We ran ωB97X-D3(BJ) on gaseous BBrI⁺ (singlet, cation of: bromoiodoboron) and found that its Hirshfeld charge on the B atom is 0.26 e, its Hirshfeld charge on the Br atom is 0.32 e and its Hirshfeld charge on the I atom is 0.42 e.
We ran ωB97X-D3(BJ) on gaseous BF3(OMe2)⁻ (doublet, in loosely held pieces, anion of: (dimethyl ether)trifluoroboron) and found that its Hirshfeld charge on the B atom is 0.20 e, its Hirshfeld charge on each F atom is -0.28 e, its Hirshfeld spin population on the B atom is 0.00 and its Hirshfeld spin population on each F atom is 0.00.
When gaseous BH(OiPr)⁻ (singlet, anion of: hydrido(isopropoxo)boron) is calculated with ωB97X-D3(BJ), the Hirshfeld charge on the B atom is -0.46 e, the Hirshfeld charge on the lone H on the central B is -0.17 e and the Hirshfeld charge on the isopropoxo ligand is -0.37 e.
We ran ωB97X-D3(BJ) on gaseous BMe3(NCMe)⁺ (doublet, cation of: (acetonitrile)trimethylboron) and found that its Hirshfeld charge on the B atom is 0.19 e, its least positive Hirshfeld charge on one methyl ligand is 0.01 e, its most positive Hirshfeld charge on one methyl ligand is 0.26 e, its Hirshfeld charge on the acetonitrile ligand is 0.52 e, its Hirshfeld spin population on the B atom is 0.15 and its lowest Hirshfeld spin population on one methyl ligand is 0.07.